crystal & space group & system & method & result \\
\hline
GeS2 & I-42d & - & r²SCAN & dE_g/dT at 300 K -0.94 meV/K; zero-point motion correction to the bandgap -227 meV; ΔEg at 300 K relative to the static-lattice gap -392 meV; temperature-induced bandgap shift from 0 K to 300 K -165 meV; average electronic dielectric constant 5.30 \\
AgMgGaSe3 & Cm & - & r2SCAN+rVV10 and r2SCAN & effective LO phonon energy ħω_LO 31 meV \\
PdSeO3 & P21/m & at 300 K & r2SCAN+rVV10 & median velocity of phonons carrying heat along the best-conducting direction 1.8 km/s; median lifetime of the phonons responsible for heat conduction along the easiest heat-flow direction 17 ps \\
LaMnN2 & Pmmn & at 600 K & r²SCAN & 50% thermal conductivity accumulation frequency 82 cm^-1; 90% thermal conductivity accumulation frequency 369 cm^-1 \\